* hydroxylated monoclinic HfO2(-111), with 2.3 terminal OH and 2.3 bridging OH per nm², Cl atom (in Cl5W; bonded to W; Cl-W 2.28 Å; one of 2 alike) of reacted WCl6 (split into Cl5W (on Hf and O) and Cl (on Hf)), coverage 0.76 per nm²: r²SCAN ΔSCF on r²SCAN+rVV10 geometries (remark: not checked against measurements; other products may be lower; less sure, as electrons probably drifted into a level that the hole pulls down) ΔBE(Cl 2p3/2) vs. Cl bonded to W in WCl6(g) -1.31 eV, Cl 2p3/2 BE shift due to final-state effects, referenced to Cl bound to W in WCl6 vapor -0.95 eV
* amorphous In-Zn oxide (In:Zn = 1:5), In atom (neighbours O at 2.07, 2.08, 2.13, 2.14 and 2.18 Å; nearest metal Zn at 2.82 Å; 5.03 Å from the defect) at an O vacancy holding one H (charge 0; as H on metal; the missing O was bonded to 2 In and 1 Zn; nearest metals Zn at 2.0 Å, In at 2.1 Å, In at 2.6 Å, Zn at 2.8 Å and Zn at 3.0 Å): r²SCAN (remark: a learned potential made the glass; it may ionize in a larger cell; this form is never the stable one in HSE06) s-orbital spin population in the atom's PAW sphere 0.003 electrons, α minus β p-electron population in the atom's PAW sphere 0.003 electrons, on-site d spin population (PAW sphere) 0.001 electrons
* MoSi2 (I4/mmm, No. 139), randomly placed Mo atoms on Si sites, 12.2 per 100 lattice sites, or 18% of the Si sites, begun with parallel moments: GGA-PBEsol (remark: a cell changed shape, which a film might not allow; relaxed without spin) ρ_calc 7.08 g/cm^3, volume change relative to the perfect crystal with the same number of lattice sites (uncertainty at least 0.5 percentage points) 4.2 %
* elementary step Al(CH3)2Cl* → Al(CH3)Cl* + CH3* over Al/Ni-terminated NiAl(110) at an iPr-dad precoverage of 1.2 per nm², 1.64 nm² cell, iPr-dad: 1,4-diisopropyl-1,4-diazabutadiene: RPBE//rev-vdW-DF2 (remark: the clean surface's cell may differ in width) transition-state energy relative to that on the clean surface, both referenced to the gas phase 0.55 eV
* hexagonal InN, C_In defect, charge +1, C relaxed off the site: r²SCAN C displacement from the ideal lattice site 0.71 Å
* homogeneous gas reaction in which ZrH2Cl2 and BH3 swap ligands to yield ZrH3Cl and BH2Cl: collision-limit rate theory on PBE0-D3(BJ)//ωB97X-D3(BJ) (remark: not checked against measurements; no saddle was found, and the real rate may be far lower; the pair may be trapped as a complex) decadic logarithm of an upper limit on the reaction rate constant in cm³ per molecule per second at 100 °C in the high-pressure limit -25.3, decadic logarithm of an upper limit on the reaction rate constant in cm³ per molecule per second at 200 °C in the high-pressure limit -21.8, decadic logarithm of an upper limit on the reaction rate constant in cm³ per molecule per second at 300 °C in the high-pressure limit -19.5, decadic logarithm of an upper limit on the reaction rate constant in cm³ per molecule per second at 400 °C in the high-pressure limit -17.9
* amorphous InGaZnO_x (In/Ga/Zn molar ratio 1/3/6), Zn atom (bonded to 4 O; 3.57 Å from the defect) at interstitial H (charge -1; as H on metal; nearest metals Zn at 1.6 Å, Zn at 1.9 Å, Zn at 2.7 Å, Ga at 2.9 Å and Zn at 3.3 Å): r²SCAN (remark: such values missed their lab check; a learned potential made the glass; usually not the lowest form at this charge; includes a lasting rearrangement of the glass) zinc-67 quadrupolar coupling C_Q 34.3 MHz, η_Q 0.74
* 4H-SiC (P63mc, No. 186), F_C–Ti_Si pair, 4H polytype, charge 0, spin 1/2, on the hexagonal site of Si and the quasi-cubic site of C, about Cs symmetry, nucleus: C with 4 Si at 1.89 to 1.93 Å, 3.48 Å from the atom with the most spin, mean of 2 alike: DD-PBE0 on HSE06 geometries A_iso(¹³C) 27.2 MHz, dipolar ¹³C hyperfine coupling constant T (A∥ = a_iso + 2T) 2.86 MHz, Voronoi spin population of the atom 0.035 electrons
* hydroxylated m-ZrO2(-111) slab with 4.5 bridge-bonded OH per nm² of surface, Zr atom (in C2H6NZr; bonded to N, and to 4 O of the surface) of the adsorbed product of the step O-H* + (O)2Zr(NMe2)2* → (O)3Zr(NMe2)* + HNMe2 (earlier: Zr(NMe2)4 binds at O-H and loses NMe2 as HNMe2, then the grafted group loses NMe2 as HNMe2 to another O-H), coverage 0.75 per nm²: PBEsol ΔSCF on r²SCAN+rVV10 geometries (remark: its lab check passed, but had no case like this; the product may have lower forms; less sure for a transition metal in a compound) Zr 3d5/2 BE shift from the substrate signal -1.05 eV
* amorphous indium gallium oxide with an atomic In:Ga ratio of 3:1, O atom (bonded to 3 In and 1 Ga; 2.86 Å from the defect) at an O vacancy holding one H (charge +1; as H on metal; the missing O was bonded to 4 In; nearest metals In at 2.2 Å, In at 2.4 Å, In at 2.6 Å, In at 2.7 Å and Ga at 2.9 Å): HSE06 on r²SCAN geometries (remark: such values missed their lab check; a learned potential made the glass) ¹⁷O QCC (C_Q) 3.66 MHz
* N dangling bond (backed by two Si) with S in place of the N near the interface of Si3N4 on Si(001), 0.4 Å into the amorphous Si3N4 from interface 1: r²SCAN (remark: one site in one model; the defect moves or rebonds away from this site; its depth differs with its charge; not checked against measurements) passivation reaction energy (negative if exothermic) exchanging atoms with orthorhombic S8 and N2 molecules (Fermi level at mid-gap of Si) 0.86 eV
* monolayer MoS2, with one top S in 16 missing, reaction ZnEt2 → ZnEt* + Et* (dissociative adsorption), 1.40 nm² cell: HSE06-D3(BJ)//r²SCAN+rVV10 (remark: r2SCAN+rVV10 missed its lab check on barriers) E_a from the adsorbed state 0.90 eV, transition-state energy relative to the separated reactants 0.07 eV, effective energy barrier (largest climb from any state to any later state on the path) 0.90 eV
* rutile SnO2 (P42/mnm), Mn on Sn's site, charge -1, spin 2, about C2h symmetry, nucleus: Sn with 6 O at 2.00 to 2.08 Å, 3.71 Å from the atom with the most spin, mean of 2 alike: HSE (remark: rough, as it's sensitive to the k-mesh; the isotropic part lacks core polarization) A(¹¹⁹Sn) principal value (smallest in magnitude) -26.0 MHz, A(¹¹⁹Sn) principal value (middle in magnitude) -26.7 MHz, A(¹¹⁹Sn) principal value (largest in magnitude) -29.7 MHz
* reaction Ir(C2H4)2(Cp)* → Ir(C2H4)(Cp)* + C2H4* on Ir(211) precovered with 7.7 NH per nm², 1.82 nm² cell: optB88-vdW//rev-vdW-DF2 (remark: the same calculation in rev-vdW-DF2 missed its lab check on clean surfaces' barriers; the barrier may be too high, as the path starts above the reactants' lowest state; DFT didn't follow the whole path) transition-state energy relative to the gas-phase reactant -0.61 eV
* macedonite (PbTiO3), Pd_Ti defect: HSE distance between Pd and its nearest neighbor O in the 0 charge state 1.93 Å, off-centre displacement of the Pd atom at charge 0 0.36 Å, distance between Pd and its nearest neighbor O in the -1 charge state 2.01 Å, off-centre displacement of the Pd atom at charge -1 0.19 Å, distance between Pd and its nearest neighbor O in the -2 charge state 2.01 Å, off-centre displacement of the Pd atom at charge -2 0.25 Å
* antiferrodistortive SrTiO3, Ta_Ti defect, charge +1, atom: O with 1 Ta at 1.97 Å, 1 Ti at 2.00 Å and 4 Sr at 2.67 to 2.94 Å, 2.0 Å from the defect: r²SCAN QTAIM atomic charge of O in the ground state -1.32 e, Bader charge difference Δq of O (defective minus pristine crystal) -0.01 e
* short-circuited Mo(110)/ZrO2(001)/Mo(110) capacitor with a polar Pca2_1 film, 8 cation planes thick, bcc Mo strained to fit the film, abrupt single-domain model, polarization counted from cubic fluorite, with 1/2 O removed and 1/2 N added for each outermost cation at its top interface, polarized away from the top interface: LDA on r²SCAN+rVV10 geometries (remark: the same calculation in HSE06 missed its lab check) Φ_n (P pointing away from the interface) 1.02 eV, electron injection barrier at the electrode to which the polarization points 1.10 eV, depth of the valence-band maximum below the electrode Fermi level (P away from the interface) 2.78 eV, hole SBH at the interface on the head side of the polarization vector 2.70 eV
* amorphous SiO2 on an amorphous InGaZnO4 substrate, O atom (bonded to 1 O at 1.44 Å and 2 Ga at 1.93 to 2.11 Å; 4.2 Å from the defect's centre; 5.7 Å into the amorphous InGaZnO4 from the other interface) at interstitial O (charge 0; 6.2 Å into the amorphous InGaZnO4 from the interface) in a stack: PBEsol ΔSCF on HSE06 geometries (remark: atoms' shifts narrowly missed their lab check; one small model of the interface; includes a wider rearrangement of the stack; atoms move off their sites) core-level shift (CLS) of O 1s from its mean binding energy inside the pristine (defect-free) amorphous InGaZnO4 1.85 eV, oxygen 1s chemical shift excluding final-state screening, referred to the average photoemission line inside the amorphous InGaZnO4 film without the defect 1.47 eV, final-state relaxation component of the oxygen 1s photoemission shift from the average line inside the amorphous InGaZnO4 before the defect is introduced 0.38 eV
* bare Al(111), band of the antisymmetric C-H stretch of CH3 bonded to N (4 modes per cell) at the reacting site after the step SiMe3* → SiMe2* + Me* (earlier: SiMe3(NMe2) dissociates at its bond to NMe2), 1.1 nm² cell: r²SCAN+rVV10 (remark: such values missed their lab check in r2SCAN+rVV10; the product may have lower forms) intensity-weighted band centre (harmonic) 3059 1/cm, 0→1 transition wavenumber (Morse oscillator estimate) 2925 1/cm, harmonic frequency of the deuterated isotopologue (D replacing H) 2267 1/cm
* SiH3N(CH3)2* → SiH2N(CH3)2* + H* on Co/Si-terminated CoSi(100) with 2.6 acac per nm², 1.56 nm² cell, acac: acetylacetonate: optB88-vdW//rev-vdW-DF2 (remark: the same calculation in rev-vdW-DF2 missed its lab check on clean surfaces' barriers; it binds differently on the clean surface; the clean surface's cell may differ in width) transition-state energy relative to that on the clean surface, both referenced to the gas phase 1.56 eV
* amorphous InGaZnO_x (In/Ga/Zn molar ratio 2/1/3), O atom (bonded to 2 In and 2 Zn; 2.67 Å from the defect) at an O vacancy holding two H (charge 0; as two H on metals; the missing O was bonded to 4 In; nearest metals In at 2.2 Å, In at 2.3 Å, In at 2.4 Å, In at 2.8 Å and Zn at 3.0 Å): HSE06 on r²SCAN geometries (remark: such values missed their lab check; a learned potential made the glass) ¹⁷O QCC (C_Q) -1.76 MHz
* gaseous GeMe2Cl2, name: dichlorodimethylgermane: binary-encounter-Bethe (BEB) theory on G0W0 levels//ωB97X-D3(BJ) (remark: not checked against measurements) peak position of the electron-impact ionization cross section 68 eV
* Mo(CH2CHCH2)Cp(CO)2 adsorbed on Mo(321) precovered with 6.6 CO per nm², 1.67 nm² cell: rev-vdW-DF2 (remark: this method missed its lab check on clean surfaces; an adsorbate's ring lies on the surface, and has nearly left its metal) E_ad (negative = bound) -3.73 eV
* amorphous InGaZnO_x (In/Ga/Zn molar ratio 4/1/1), O atom (bonded to 4 In at 2.16 to 2.24 Å), defect-free, quenched sample 7: r²SCAN with semicore states (remark: such values missed their lab check; a learned potential made the glass; the sign means little, as η is near 1) ¹⁷O QCC (C_Q) 1.59 MHz